First-principles data

Compound; Symmetry; Case; Method; Elastic strain energy [meV/atom]; Uniaxial stress (tension positive) [GPa]
Mo6PtAl; P-4m2, no. 115; +3% uniaxial strain along [100]; SevenNet-0 (machine-learned potential); 14.80; 9.860